{"formula": "KLi2As", "sg": "Fm-3m", "case": "gap: HSE06, wavelength: 589, thickness: 500", "xc": "PBE", "calculated Kane energy E_P of the lowest direct interband transition [eV]": 8.47}
{"formula": "Na2AuAs", "sg": "Cmcm", "xc": "r2SCAN", "calculated Kane energy E_P of the lowest direct interband transition [eV]": 0.70}
{"formula": "CdInAsS", "sg": "R3m", "xc": "r²SCAN+rVV10", "calculated Kane energy E_P of the lowest direct interband transition [eV]": 6.33, "calculated optical absorption edge minus bandgap [eV]": 0.15}
{"formula": "corundum-type gallium oxide", "xc": "r2SCAN", "calculated Kane energy E_P of the lowest direct interband transition [eV]": 4.59}
{"formula": "ZnInSbTe", "sg": "Pmn2_1", "xc": "r²SCAN+rVV10", "calculated Kane energy E_P of the lowest direct interband transition [eV]": 4.07}
{"formula": "Cs3P7", "sg": "P41", "xc": "r2SCAN", "calculated Kane energy E_P of the lowest direct interband transition [eV]": 0.14}
{"formula": "GeSiP2", "sg": "P3m1", "xc": "r²SCAN+rVV10", "calculated Kane energy E_P of the lowest direct interband transition [eV]": 1.02}
{"formula": "SiBr2Cl4", "sg": "P1", "case": "gap: HSE06, wavelength: 360, thickness: 500", "xc": "r²SCAN+rVV10", "calculated Kane energy E_P of the lowest direct interband transition [eV]": 2.00}
{"formula": "Hg2Nb2O6Se", "sg": "C2", "case": "gap: HSE06, wavelength: 589, thickness: 500", "xc": "r2SCAN", "calculated Kane energy E_P of the lowest direct interband transition [eV]": 1.82}
{"formula": "K3Cu3Sb2", "sg": "R-3m", "xc": "r²SCAN+rVV10", "calculated Kane energy E_P of the lowest direct interband transition [eV]": 2.67}
{"formula": "Hg6TaTe4F9", "sg": "P3m1", "xc": "r2SCAN", "calculated Kane energy E_P of the lowest direct interband transition [eV]": 0.62}
{"formula": "Ge6SiAs4", "sg": "Cm", "xc": "r²SCAN+rVV10", "calculated Kane energy E_P of the lowest direct interband transition [eV]": 0.64}
{"formula": "In2HfBr6", "sg": "P-3", "xc": "r²SCAN+rVV10", "calculated Kane energy E_P of the lowest direct interband transition [eV]": 0.58}
{"formula": "TiS2", "sg": "R-3m", "xc": "r²SCAN+rVV10", "calculated Kane energy E_P of the lowest direct interband transition [eV]": 2.04, "calculated optical absorption edge minus bandgap [eV]": 0.44}
{"formula": "KAuS2", "sg": "P4/mbm", "xc": "r²SCAN+rVV10", "calculated Kane energy E_P of the lowest direct interband transition [eV]": 0.00}
{"formula": "B4P4N4Se3", "sg": "C2/m", "xc": "r2SCAN", "calculated Kane energy E_P of the lowest direct interband transition [eV]": 0.00}